Calculated properties

crystal  space group  system  functional  remark  result
a free-standing (-111) film of 6 cation layers cut from monoclinic (P21/c) ZrO2  -  bare, doped with 1 Nb for Zr and 1 N for O per 44 Å² cell, dopants in the outermost cation layer  LDA on r²SCAN+rVV10 geometries  not checked against measurements  Nb solution energy with monoclinic NbON as source and monoclinic ZrO2 as sink 0.152 eV per Nb; E_vac offset change vs. undoped film (dopant-side face − far face) -0.13 eV
Ge–O scission by HF2⁻(aq) in the Ge(OH)3-OSiH3 cluster representing the oxide of SiGe  -  2 further explicit waters, etchant at 1 mol/L, associative path  PBE0-D3(BJ)/SMD//B3LYP-D4  this method missed its lab check; the change with temperature is unreliable  log10 of the Eyring rate constant per bond (s⁻¹) at 80 °C and 1 M etchant 5.5
gallium mononitride  -  Al–Ca complex (Al_{Ga}–Ca_{Ga}), charge -1, atom: Al with 4 N at 1.83 to 1.91 Å, part of the defect  PBEsol ΔSCF on r²SCAN geometries  such values missed their lab check, which had only other elements  Al 2p core-level binding energy shift relative to substitutional Al on the Ga site in charge state 0 -0.57 eV
orthorhombic dinickel silicide  Pnma, no. 62  Br interstitial, Br takes a site of Si and pushes that atom out, under 1 bar of Br2, if no compound forms  RPBE on rescaled r²SCAN geometries  not checked against measurements; the whole cell distorts with the interstitial, so it may depend much on the cell's size; the small cell strains the interstitial, raising its energy  log10 of the bromine solubility (atoms per host atom) at 100 °C -100.7; log10 of the bromine solubility (atoms per host atom) at 400 °C -57.9; log10 of the bromine solubility (atoms per host atom) at 800 °C -38.0
alpha-cristobalite SiO2 (101) surface carrying 4.9 × 10¹⁴ single silanols/cm²  -  band of the Hf-O stretch of OH bonded to Hf (mixed with the bend of OH bonded to Hf; the lower in wavenumber of 2 such; one mode per cell) at the reacting site before the step Hf-O-H* + SiMe3(NMe2) → Hf-O-SiMe3* + HNMe2 (earlier: HfCl4 binds at O-H and loses Cl as HCl, then H2O replaces the grafted group's Cl with OH, releasing HCl (three times)), 1.6 nm² cell  r²SCAN+rVV10  not checked against measurements; less sure, as it couples to atoms that were held  out-of-plane IR intensity per cell 0.3 km/mol
Ir(111) (clean surface)  -  ordered monolayer of the phosphonic acid C12H11O3P (R-PO(OH)2 → RPO3H* + ½ H2, R = biphenyl-4-yl), 5.24 molecules per nm², 2 per cell  BEEF-vdW on rev-vdW-DF2 geometries  not checked against measurements  bare-substrate work function 5.71 eV
formation of SiH2CH3* and H* from SiH3CH3* on the Co/Si-terminated CoSi(100) slab at an initial coverage of 13.7 Si* per nm²  -  1.17 nm² cell  optB88-vdW//rev-vdW-DF2  the same calculation in rev-vdW-DF2 missed its lab check on clean surfaces' barriers  Ea from the adsorbed reactant 0.72 eV; Ea of the reverse step, with the products adsorbed apart as the reference 1.73 eV; TS energy vs. gas-phase reactant 0.30 eV
clean rutile SnO2(110)  -  ordered monolayer of the carboxylic acid C13H10O2 (R-COOH → RCOO* + H*, R = biphenyl-4-yl, H* on a surface anion), 2.33 molecules per nm², 1 per cell  rev-vdW-DF2  this kind of calculation missed its lab check; sensitive to the slab's thickness  adlayer thickness from the outermost atom of the uncoated surface to that of the adsorbates, disregarding hydrogen 6.2 Å
rock salt AlN with In on 8.33% of the cation sites and Lu on 8.33% of the cation sites  -  stress-free, one quasi-random Al40In4Lu4N48 cell  DFT-PBEsol  the same calculation in HSE06 missed its lab check  theoretical electronic band gap (counting any defect levels) 3.10 eV
bare (0001)-oriented Ru  -  band of the symmetric N-C stretch of CH3 bonded to N (4 modes per cell) at the reacting site after the step Ti(NMe2)4 → Ti(NMe2)3* + NMe2*, 1.0 nm² cell  rev-vdW-DF2  such values missed their lab check in r2SCAN+rVV10; the product may have lower forms  ω_harm (intensity-weighted mean) 924 cm⁻¹
amorphous In-Ga-Zn oxide (In:Ga:Zn = 2:1:2)  -  O atom (bonded to 2 In, 1 Ga and 1 Zn; 3.84 Å from the defect) at an O vacancy holding one H (charge -1; as H on metal; the missing O was bonded to 1 In, 1 Ga and 1 Zn; nearest metals Ga at 1.8 Å, Zn at 1.9 Å, Zn at 2.5 Å, In at 2.7 Å and Ga at 3.6 Å)  DFT-r2SCAN  such values missed their lab check; a learned potential made the glass; it may ionize in a larger cell; metals trap two of the electrons, and in HSE06 such forms are almost never as stable as charge +1  C_Q(¹⁷O) -3.06 MHz; asymmetry parameter of the nuclear quadrupole interaction 0.26
hydroxylated bixbyite In2O3(111) with 3.4×10¹⁴ cm⁻² bridging OH groups  -  reaction O-H* + AlCl3 → O-AlCl2* + HCl (first ligand exchange), 1.78 nm² cell  r²SCAN+rVV10  the saddle may be that of another motion  zero-point energy correction to the activation energy from the adsorbed state -0.08 eV; ΔE_ZPE of the TS with respect to the separated reactants -0.04 eV
zircon-type hafnium(IV) silicate  -  substitutional F impurity at the O site, net spin 1 μB at charge 0 and 0 μB at charge -1  r²SCAN + one-dimensional multiphonon theory with HSE06 coupling  one charge is never the lowest (negative U); other routes probably dominate; such values missed their lab check badly, and real capture can be far faster  direct multiphonon hole capture cross-section at 300 K, charge state -1 7.3e-24 cm²
antiferroelectric lead(II) zirconate  -  substitutional Ge impurity at the Pb site, on the 4g site with 4 O neighbours at a mean 2.50 Å  r²SCAN with HSE06 band edges  -  zero-phonon line (ZPL) for hole capture at q = -2 3.30 eV; relaxation energy E_rel (hole capture, initial charge -2) 0.89 eV; mean energy of the phonons coupled to hole capture by a centre of charge -2 44 meV; lower limit on the Huang–Rhys factor for hole capture by a center of charge -2 20.0; classical nonradiative hole-trapping barrier (defect charge -2 before capture) 1.64 eV; full width at half maximum of the emission band at 300 K for hole capture at charge -2 0.56 eV
amorphous In-Ga-Zn oxide (In:Ga:Zn = 1:4:1)  -  Ga atom (neighbours O at 1.83, 1.83, 1.86 and 1.97 Å; nearest metal Zn at 3.08 Å; 2.37 Å from the defect) at interstitial H (charge +1; as a hydroxyl; nearest metals Ga at 2.4 Å, Ga at 2.4 Å, Ga at 2.7 Å, In at 3.1 Å and Ga at 3.1 Å)  HSE06 ΔSCF on r²SCAN geometries  not checked against measurements; a learned potential made the glass; without the cell's charged background, about 0.2 eV higher per unit of positive charge  Ga 2p core-level binding energy shift relative to the Ga average in the defect-free film 0.40 eV
amorphous indium gallium zinc oxide with an atomic ratio of In:Ga:Zn = 3:1:1  -  Zn atom (bonded to 4 O at 1.93 to 2.07 Å), defect-free, quenched sample 5  HSE06 on r²SCAN geometries  such values missed their lab check; a learned potential made the glass  ⁶⁷Zn quadrupolar coupling constant C_Q -19.4 MHz
beta-gallium sesquioxide  C2/m, no. 12  substitutional Pb impurity at the Ga site, on the Ga site with 6 O neighbours at a mean 2.00 Å, net spin 0 μB at charge +1 and 1 μB at charge 0  DFT-HSE06  one charge is never the lowest (negative U); from an extrapolated curve; such values missed their lab check  energy released on relaxing charge state 0 from the equilibrium geometry of charge state +1 to its own 1.07 eV; Huang-Rhys parameter for charge state 0, from the relaxed geometry of charge state +1 26
gaseous Si(NMe2)2(OiPr)  -  name: bis(dimethylamido)(isopropoxo)silicon  binary-encounter-Bethe (BEB) theory on G0W0 levels//ωB97X-D3(BJ)  not checked against measurements  Maxwellian EII rate coefficient at kT_e = 2 eV 1.2e-15 m³/s; Maxwellian EII rate coefficient at kT_e = 3 eV 7.5e-15 m³/s; Maxwellian EII rate coefficient at kT_e = 5 eV 4.4e-14 m³/s; Maxwellian EII rate coefficient at kT_e = 10 eV 2.2e-13 m³/s
excess Ni atom in non-crystalline SrTiO3  -  charge +3, Fermi level at mid-gap, mean over cells' lowest sites  PBEsol on r²SCAN geometries  not checked against measurements; a learned potential made the glass  dissolution energy relative to bulk Ni 1.99 eV; solution energy with a gas-phase Ni atom as reference -3.47 eV
monoclinic ZrO2  P21/c  Ge on Zr's site next to Hf on Zr's site, charge -1, spin 1/2, about C1 symmetry, nucleus: Ge with 3 O at 1.84 to 1.87 Å, part of the defect and with the most spin  r²SCAN on HSE06 geometries  this charge is never the stable one  ⁷³Ge quadrupolar coupling constant 31.9 MHz; atomic spin population (Voronoi partitioning) 0.477 electrons
gas-phase dissociative ionization e⁻ + BCl2(StBu) → BCl2⁺ + StBu + 2 e⁻  -  -  CCSD(T)//ωB97X-D3(BJ)  not checked against measurements  0 K thermochemical threshold energy 11.75 eV
AlH(CH3)2Cl* → Al(CH3)2Cl* + H* step on the (101) face of Al/Cu-terminated θ-CuAl2  -  -  optB88-vdW//rev-vdW-DF2  the same calculation in rev-vdW-DF2 missed its lab check; a bond is so stretched that an adsorbate may be little more than its pieces; no saddle was found on the path  barrier along the proposed path, relative to the adsorbed reactant 0.27 eV
bare α-Al2O3(0001)  -  ligand transfer O* + Hacnac → O-H* + acnac* (acnac = 4-iminopent-2-en-2-olate), which hands acnac to a top Al atom (originally bonded to 3 O), 1.37 nm² cell  rev-vdW-DF2//r²SCAN+rVV10  not checked against measurements  reaction barrier with respect to the adsorbed reactant 0.41 eV; saddle-point energy relative to the separated reactants -1.87 eV; reverse barrier 0.79 eV
hexagonal osmium  P6_3/mmc, no. 194  freestanding 0.65-nm-thick (0001)-oriented thin film, 3 atomic layers, with 7.7 Cl atoms/nm² adsorbed in an ordered layer on the top face  DFT-r2SCAN  this method missed its lab check on elements' work functions  work function Φ averaged over both faces 5.39 eV
h-boron nitride  P6_3/mmc, no. 194  substitutional Mg impurity at the B site, at the measured lattice, charge 0, spin 1/2, about C1 symmetry, nucleus: N with 3 B at 1.44 to 1.45 Å, 2.4 Å from the atom with the most spin, mean of 2 alike  r²SCAN on HSE06 geometries  in a test radical the isotropic part was over 25% off the all-electron value  a_iso(¹⁴N) 9.55 MHz; dipolar hyperfine coupling T of ¹⁴N (A∥ = A_iso + 2T) 2.61 MHz
aqueous [Au(C5H7O2)(OH)(H2O)2]⁺  -  square planar, singlet, ligand bound by 1 C; ligand, in any protonation state: acetylacetonate  B3LYP-D4/C-PCM with no outer waters  -  d(Au–C_ligand) 2.071 Å; d(Au–OH) 1.959 Å; shortest gold–water bond length 2.073 Å; longest Au–O(H2O) bond 2.184 Å
amorphous indium-zinc oxide (1:3 In:Zn)  -  O atom (bonded to 2 In and 2 Zn; 2.56 Å from the defect) at two interstitial H from a split H2 (charge 0; as one H on metal and a hydroxyl; the metals nearest to either H are Zn at 1.6 Å, Zn at 1.7 Å, Zn at 2.5 Å, Zn at 2.5 Å and In at 2.7 Å)  HSE06 on r²SCAN geometries  such values missed their lab check; a learned potential made the glass; includes a lasting rearrangement of the glass  C_Q(¹⁷O) 5.89 MHz
amorphous gallium-zinc oxide (5:1 Ga:Zn)  -  Zn atom (bonded to 4 O at 1.98 to 2.03 Å), defect-free, quenched sample 3  HSE06 on r²SCAN geometries  such values missed their lab check; a learned potential made the glass  ⁶⁷Zn quadrupolar coupling constant C_Q 19.7 MHz
cubic ordered In0.25Al0.75As  P-43m, no. 215  substitutional Na impurity at the In site, an ordered alloy  DFT-r2SCAN  -  Bader charge of the Na atom in charge state 0 0.79 e; Bader charge of the Na atom in charge state -2 0.78 e
Zn at the Σ3 (111)[1-10] symmetric tilt grain boundary in fcc Rh  -  one solute atom per 0.75 nm²  RPBE  the same calculation in r2SCAN missed its lab check  min E_seg vs. substitutional solute in bulk Rh (E_seg < 0: segregation favored) -0.09 eV
homogeneous gas-phase protolytic reaction between MoO2Br2 and PH3 producing MoO2(PH2)Br and HBr  -  -  ωB97X-D3(BJ)  -  H–Br internuclear separation for the new bond in the second-listed product 1.42 Å; Mayer bond order of the new H-Br bond in the second product 0.99
Ti(C6H6)2 on Si-terminated C54 TiSi2(111) with preadsorbed C6H6 (1.7 nm⁻²)  -  1.82 nm² cell  optB88-vdW//rev-vdW-DF2  the same calculation in rev-vdW-DF2 missed its lab check on clean surfaces; it binds differently on the clean surface  change in adsorption energy relative to the clean surface (positive = weaker binding) -0.32 eV